When RbFeMo2O8 (P-3) is calculated with r²SCAN+U, the theoretical energy gap is 2.96 eV.